Formula & Symmetry & Case & Functional & E$_{sol}$(P_N) [eV] & Heat of solution of phosphorus on the nitrogen sublattice at the solubility limit [eV] & Volume change per P atom substituting for N [Å3] \\
\hline
ZnHf4N3 & P63/mmc & dilute P solute & DFT-r2SCAN & -0.67 & 2.09 & 9.8 \\